{"formula": "beta-uranium disilicide(11-20) surface", "case": "10.0 Å slab", "xc": "PBEsol+SOC", "remark": "doubtful", "mean density of states in a window of roughly ±0.2 eV centred on EF [states/eV per atom]": 2.035}
{"formula": "Nb4Se7S", "sg": "P3m1", "xc": "HSE12", "remark": "doubtful: it includes the strain energy of another functional's geometry", "energy of mixing ΔE_mix (reference states: NbSe2 and NbS2, both in space group P-3m1) [meV atom⁻¹]": 0.127}
{"formula": "B2 MnPd", "case": "Cr incorporated on the Mn sublattice, 1 in every 16 substituted", "xc": "DFT (PBEsol)", "substitution energy E_sub [eV]": 0.58}
{"formula": "Sr3Al2Sn2(100) surface", "sg": "Immm, no. 71", "case": "6.7 Å slab", "xc": "r2SCAN meta-GGA", "average nearest-neighbor distance [angstrom]": 2.970, "film thickness (nucleus to nucleus) [angstrom]": 4.480, "shortest nearest-neighbor distance [angstrom]": 2.484}
{"formula": "La2RhAgBi4", "sg": "P-4m2, no. 115", "xc": "vdW-DF-cx", "mean density of states in a window of roughly ±0.4 eV centred on EF [states/eV per atom]": 0.648}
{"formula": "TiMn2O6", "sg": "P-31m, no. 162", "xc": "HSE06 hybrid DFT", "remark": "not the ground state", "maximum spin magnetic moment on a single atom [μ_B]": 2.706}
{"formula": "TaPtTe5", "sg": "Cmcm, no. 63", "case": "neutral Te on the Pt site, 42-atom supercell", "xc": "rVV10", "remark": "doubtful", "mean density of states in a window of roughly ±0.4 eV centred on EF [states/eV per atom]": 0.373}
{"formula": "Sc5Co(110) surface", "sg": "C2/m, no. 12", "case": "12.4 Å slab", "xc": "HSEsol", "E_vac − EF [eV]": 2.88}
{"formula": "ordered Sn0.125Ge0.125Si0.75", "sg": "P3m1, no. 156", "case": "As incorporated on the Ge sublattice, 1 in every 4 substituted", "xc": "DFT-LDA", "remark": "doubtful: it includes the strain energy of another functional's geometry", "substitution energy E_sub [eV]": 0.38}
{"formula": "CuBiO3", "case": "(100) film, about 10 Å thick (on the ordered crystal's own axes), with P for the outermost Bi", "xc": "DFT (PBEsol)", "average nearest-neighbor distance [angstrom]": 1.856, "geometric thickness (center to center of the outermost atoms) [angstrom]": 8.339, "distance from a substituted site to the nearest host atom in the film [angstrom]": 1.655}
{"formula": "MgAl2GeO6(001) surface", "sg": "C2/c, no. 15", "case": "10.0 Å slab", "xc": "HISS", "theoretical energy band gap [eV]": 5.42}
{"formula": "Mg2Pb3Se3S2", "sg": "Imm2, no. 44", "xc": "DFT (PBEsol)", "electron band mass [mₑ]": 0.24}
{"formula": "MoPt2Ge3(010) surface", "sg": "Pmc2_1, no. 26", "case": "9.3 Å slab", "xc": "r2SCAN meta-GGA", "surface formation energy [J/m2]": 2.11}
{"formula": "ZrPd6Au2", "sg": "C2/m", "case": "(100) surface, 16.8 Å film", "xc": "HISS", "E_vac − EF [eV]": 4.76}
{"formula": "TiRh3(10-10) surface", "sg": "P6_3/mmc, no. 194", "case": "9.4 Å slab", "xc": "rev-vdW-DF2", "remark": "doubtful: it includes the strain energy of another functional's geometry", "surface formation energy [J/m2]": 2.64}
{"formula": "lanthanum orthoantimonate", "sg": "C2/c, no. 15", "case": "Bi incorporated on the La sublattice, 1 in every 8 substituted", "xc": "optB86b-vdW", "remark": "doubtful: it includes the strain energy of another functional's geometry", "substitution energy E_sub [eV]": 6.04}